Ca2Sr2BaSi2N6 (C2/c); DFT-r2SCAN; magnetic moment 0.00 μB per atom
RbCrTiO4 (P21/m); DFT-r2SCAN; shear modulus 39 GPa; Young's modulus 102 GPa
Ta2Ge3Si (P3_112); DFT-r2SCAN; density 10.77 g/cm³; energy above competing phases 97 meV/atom; cohesive energy 5.61 eV/atom; states at Fermi level 0.42 per eV per atom
AlGaAg2O4 (P-3m1); DFT-r2SCAN; formation energy -1.79 eV per atom
LaKS2 (R-3m), (10-14)-oriented surface; r2SCAN+rVV10; surface energy 0.50 J/m²
KBiO2 (C2/c); DFT-r2SCAN; density 6.08 g/cm³; energy above competing phases -42 meV/atom; cohesive energy 3.70 eV/atom
MgPdTe (F-43m); r2SCAN+rVV10; formation energy -0.73 eV per atom
V3FeN4 (P-6m2), (0001)-oriented surface; DFT-r2SCAN; surface energy 2.19 J/m²